an isolated pair of neutral Mg and Rh atoms, lowest electronic state found by scalar-relativistic r2SCAN => highest occupied orbital energy (0.2 Å apart) -4.93 eV, highest occupied orbital energy (0.25 Å apart) -4.83 eV, highest occupied orbital energy (0.3 Å apart) -4.75 eV, highest occupied orbital energy (0.35 Å apart) -4.63 eV, highest occupied orbital energy (0.4 Å apart) -3.88 eV, highest occupied orbital energy (0.45 Å apart) -4.31 eV
neutral Ca atom interacting with a neutral Hf atom in vacuum, energetically most favorable electronic state identified by scalar-relativistic r2SCAN => highest occupied orbital energy (0.3 Å apart) -4.67 eV, highest occupied orbital energy (0.35 Å apart) -4.46 eV, highest occupied orbital energy (0.4 Å apart) -5.36 eV, highest occupied orbital energy (0.45 Å apart) -5.16 eV, highest occupied orbital energy (0.5 Å apart) -5.13 eV, highest occupied orbital energy (0.6 Å apart) -4.86 eV
neutral S atom interacting with a neutral Tc atom in vacuum, energetically most favorable electronic state identified by scalar-relativistic r2SCAN => highest occupied orbital energy (2 Å apart) -5.08 eV
an isolated pair of neutral B and Pd atoms, lowest electronic state found by scalar-relativistic r2SCAN => highest occupied orbital energy (0.125 Å apart) -5.26 eV, highest occupied orbital energy (0.15 Å apart) -5.22 eV, highest occupied orbital energy (0.2 Å apart) -4.52 eV, highest occupied orbital energy (0.25 Å apart) -3.28 eV, highest occupied orbital energy (0.3 Å apart) -3.33 eV, highest occupied orbital energy (0.35 Å apart) -3.48 eV
neutral S atom interacting with a neutral Cs atom in vacuum, energetically most favorable electronic state identified by scalar-relativistic r2SCAN => highest occupied orbital energy (1.2 Å apart) -1.66 eV, highest occupied orbital energy (1.3 Å apart) -2.33 eV, highest occupied orbital energy (1.4 Å apart) -2.31 eV, highest occupied orbital energy (1.5 Å apart) -2.28 eV, highest occupied orbital energy (1.6 Å apart) -2.18 eV, highest occupied orbital energy (1.8 Å apart) -2.62 eV
an isolated pair of neutral S and Pd atoms, lowest electronic state found by scalar-relativistic r2SCAN => highest occupied orbital energy (0.6 Å apart) -6.25 eV, highest occupied orbital energy (0.7 Å apart) -6.86 eV, highest occupied orbital energy (0.8 Å apart) -5.52 eV, highest occupied orbital energy (0.9 Å apart) -5.52 eV, highest occupied orbital energy (1 Å apart) -5.08 eV, highest occupied orbital energy (1.1 Å apart) -5.03 eV
neutral Sr atom interacting with a neutral Pt atom in vacuum, energetically most favorable electronic state identified by scalar-relativistic r2SCAN => highest occupied orbital energy (1.4 Å apart) -3.19 eV, highest occupied orbital energy (1.5 Å apart) -3.25 eV, highest occupied orbital energy (1.6 Å apart) -3.35 eV, highest occupied orbital energy (1.8 Å apart) -3.64 eV, highest occupied orbital energy (2 Å apart) -3.96 eV, highest occupied orbital energy (2.2 Å apart) -4.17 eV
an isolated pair of neutral Al and Ge atoms, lowest electronic state found by scalar-relativistic r2SCAN => highest occupied orbital energy (1.8 Å apart) -4.85 eV, highest occupied orbital energy (2 Å apart) -4.74 eV, highest occupied orbital energy (2.2 Å apart) -4.90 eV
neutral Rb atom interacting with a neutral Hf atom in vacuum, energetically most favorable electronic state identified by scalar-relativistic r2SCAN => highest occupied orbital energy (0.35 Å apart) -2.68 eV, highest occupied orbital energy (0.4 Å apart) -3.28 eV, highest occupied orbital energy (0.45 Å apart) -4.05 eV, highest occupied orbital energy (0.5 Å apart) -3.97 eV, highest occupied orbital energy (0.6 Å apart) -3.70 eV, highest occupied orbital energy (0.7 Å apart) -3.68 eV
neutral C atom interacting with a neutral Ta atom in vacuum, energetically most favorable electronic state identified by scalar-relativistic r2SCAN => highest occupied orbital energy (1.1 Å apart) -3.97 eV, highest occupied orbital energy (1.2 Å apart) -4.20 eV, highest occupied orbital energy (1.3 Å apart) -4.52 eV, highest occupied orbital energy (1.4 Å apart) -4.85 eV, highest occupied orbital energy (1.5 Å apart) -5.10 eV
an isolated pair of neutral Sn atoms, lowest electronic state found by scalar-relativistic r2SCAN => highest occupied orbital energy (1.4 Å apart) -6.37 eV, highest occupied orbital energy (1.5 Å apart) -6.16 eV, highest occupied orbital energy (1.6 Å apart) -5.97 eV, highest occupied orbital energy (1.8 Å apart) -5.64 eV, highest occupied orbital energy (2 Å apart) -5.35 eV, highest occupied orbital energy (2.2 Å apart) -5.01 eV
free pair of neutral silver atoms, energetically most favorable electronic state identified by scalar-relativistic r2SCAN => highest occupied orbital energy (1.4 Å apart) -4.21 eV, highest occupied orbital energy (1.5 Å apart) -4.29 eV, highest occupied orbital energy (1.6 Å apart) -4.61 eV, highest occupied orbital energy (1.8 Å apart) -5.40 eV, highest occupied orbital energy (2 Å apart) -5.51 eV, highest occupied orbital energy (2.2 Å apart) -5.36 eV